First-principles data

We ran r2SCAN+rVV10 on one Xe atom in OSG (SiCOH) with two methyl groups per three Si atoms (modeled as Si₂₇C₁₈O₄₅H₅₄) (at one cell's bottleneck, centred 1.8 Å from the nearest atom of the undisturbed glass, closest contact Xe to H 2.89 Å, at the transition state) (remark: the glass is a bond-switching model; the top is approximate, as no saddle converged) and found that its highest harmonic vibrational wavenumber of the guest in the rigid glass is 70 cm^-1 and its ω_harm of the guest (2nd highest mode, fixed host) is 60 cm^-1.
When the reaction Ru(dmbd)(CO)3 → Ru(dmbd)(CO)2* + CO* (Ru(dmbd)(CO)3 = tricarbonyl(2,3-dimethylbutadiene)ruthenium) at a full inhibitor layer of butylphosphonic acid (bound by BuPO3H2 → PC4H10O3* + ½ H2; 5.4 per nm²) on bare copper(111) (1.48 nm² cell, gas at 10 Pa) is calculated with transition-state theory on r2SCAN+rVV10 (remark: not checked against measurements; a surface atom is drawn up, over an unknown barrier; from a constrained structure, not a true saddle; the inhibitors move aside, over an unknown barrier; with estimated vibrations), the log10 of the first-order pre-exponential factor for reaction of the adsorbed species in s⁻¹ at 250 °C is 11.1 and the log10 of the first-order rate constant for reaction of the adsorbed species, in s⁻¹, at 250 °C is -29.7.